DFT results

With GGA-PBEsol, we obtain for PdTeSe (P3m1, trigonal) a phonon-limited resistivity at 300 K of 19.9 μΩ cm.
With SevenNet-0 (machine-learned potential), we obtain for Ta₂AsPO₁₀ (P-4m2, tetragonal) a volume of 12.8 Å³ per atom.
With r²SCAN, we obtain for La₂CuZnAl₆ (P4mm, tetragonal) (remark: doubtful: two programs disagree under PBEsol) a mean distance from the Zn site to its 5 nearest neighbours of 2.548 Å.
Calculations on PdAs₂ (C2/c, monoclinic) with LDA (remark: doubtful: the gap is so narrow that the bands may be inverted) yield an electron effective mass of 0.10 electron masses.
With rev-vdW-DF2, we obtain for CuRhPt4Al6 (I4/mmm) a volume of 14.4 Å³ per atom.
With HSE, we obtain for Cu₄AgAl₅ (P4/mmm, tetragonal) a formation energy of -0.12 eV per atom.
Calculations on YTlTeS (C2/m, monoclinic) with GGA-PBEsol yield a shear modulus (Hill average) of 24.54 GPa, a Young's modulus (Hill average) of 61.39 GPa, a highest zone-centre vibration of the computed cell of 251.3 cm⁻¹, an energy of mixing from YTlTe2 and YTlS2 in the R-3m structure of 6.922 meV/atom, a Poisson's ratio (Hill average) of 0.251 and a longitudinal speed of sound in a polycrystal of 3.341 km/s.
With r²SCAN, we obtain for In₂GaAlO₆ (P-6m2, hexagonal) (biaxial ε_∥ = +1.6%, (0001) plane) a strain normal to the (0001) plane of -1.472 %.